With r²SCAN, we obtain for CmBO3 in Pnma a hole mass (along b) of 0.81 m_e, a hole mass (along c) of 0.98 m_e and a hole mass (along a) of 14 m_e.
Calculations on the 99Ru Mössbauer spectrum of TiRuPtCu in Pmmm with r²SCAN yield an isomer shift against Ru metal (Ru) of -0.22 mm/s, a quadrupole coupling (Ru) of -0.60 mm/s, a field gradient Vzz (Ru) of -7.77 ×10²¹ V/m² and a field gradient's asymmetry (Ru) of 0.52.